First-principles data

formula; space group; functional; density of states N(E) averaged over approximately EF ± 0.2 eV [states/eV per atom]
tetragonal SrAuSi3; I4mm, tetragonal; rSCAN; 0.230